TaNb2Mo in Immm (keeping the HfNb2Mo lattice) was studied in GGA-PBEsol, where its density of states within about 0.2 eV of the Fermi level equals 0.995 states/eV per atom, its mean Fermi velocity equals 4.629 10⁵ m/s, its Drude plasma energy (mean over directions) equals 6.611 eV and its resistivity times mean free path, ρλ (mean over directions) equals 6.682 10⁻¹⁶ Ω m².